First-principles data

- CaY₂ZrO₆ (R3, rhombohedral), Ba(Y) (site 2 of 2), 1 in 8: r2SCAN energy of substitution 5.17 eV
- HfV₂MoO₆ (R3, rhombohedral), Ti(V) (site 1 of 2), 1 in 8: PBEsol energy of substitution -1.21 eV
- Sr₂NbN₃ (C2/c, monoclinic), Hf(Nb), 1 in 4: HSE06 energy of substitution 1.53 eV
- ordered W₀.₂₅Mo₀.₇₅Se₁.₅Te₀.₅ (Pmm2, orthorhombic), Br(Te), 1 in 4: PET-OMat-S+D3(BJ) (machine-learned potential) energy of substitution -0.11 eV
- LaSe2 (P21/c), Te substituting for Se (next to 1 Se), 1 in 16: HSE06 (remark: doubtful: it includes the strain energy of another functional's geometry) energy of substitution 0.55 eV
- zinc blende CdS, Be(Cd), 1 in 16: r2SCAN energy of substitution -0.42 eV
- CaOBr, Te(Br) in a sheet, 1 in 8: r2SCAN+rVV10 energy of substitution 3.28 eV
- PtAs (P3̄m1, trigonal), Cu(Pt), 1 in 18: HSE06 (remark: doubtful: it includes the strain energy of another functional's geometry) energy of substitution 1.44 eV
- Nb₂Mo₂CN₃ (P2/m, monoclinic), P(N) (site 2 of 3), 1 in 12: LDA (remark: doubtful: it includes the strain energy of another functional's geometry) energy of substitution 4.42 eV
- β-Ba₂TiO₄, Fe(Ti), 1 in 4: PBEsol energy of substitution 6.00 eV
- TiIrRhIn (I-4m2), Mg substituting for In, 1 in 8: LDA (remark: doubtful: it includes the strain energy of another functional's geometry) energy of substitution -0.23 eV
- Mg₃AuN (Pm3̄m, cubic), O(N), 1 in 8: LDA (remark: doubtful: it includes the strain energy of another functional's geometry) energy of substitution -2.93 eV
- Mg₃RuZn₈ (P3m1, trigonal), Cu(Mg) (next to 1 Mg, 3 Ru and 12 Zn), 1 in 9: WC (remark: doubtful: it includes the strain energy of another functional's geometry) energy of substitution 1.14 eV
- GaAl₂PSb₂ (P3m1, trigonal), Zn(Al) (next to 4 Sb), 1 in 18: PBEsol energy of substitution 0.43 eV
- CuAu-type NbIr, W(Ir), 1 in 16: PET-OMat-S (machine-learned potential) energy of substitution 2.10 eV
- Ru₂CoCu₄Al (R3m, rhombohedral), Zn(Al), 1 in 4: r2SCAN+rVV10 energy of substitution 1.07 eV
- SnSb₄Te₇ (P3̄m1, trigonal), Pb(Sb) (site 1 of 2), 1 in 12: HSE06 (remark: doubtful: it includes the strain energy of another functional's geometry) energy of substitution -0.46 eV
- ZnCN₂ (I4̄2d, tetragonal), Ga(Zn), 1 in 12: r2SCAN energy of substitution 1.77 eV
- tetragonal AgGaS₂, Se(Ag), 1 in 8: PBEsol energy of substitution 1.96 eV
- TaNbW4 (P-3m1), Pb substituting for Ta, 1 in 6: optB88-vdW (remark: doubtful: it includes the strain energy of another functional's geometry) energy of substitution 3.85 eV
- Hf₅C₃Sn₂ (C2/m, monoclinic), Si(C) (site 2 of 2), 1 in 9: r2SCAN energy of substitution 2.85 eV
- ScTe (P63/mmc), Na substituting for Sc, 1 in 16: r2SCAN+rVV10 energy of substitution -0.05 eV
- MgVO2 (C2/m), Sr substituting for Mg, 1 in 8: r2SCAN+rVV10 energy of substitution 1.91 eV
- tetragonal BaMoO₄, Na(Ba), 1 in 4: r2SCAN energy of substitution 6.32 eV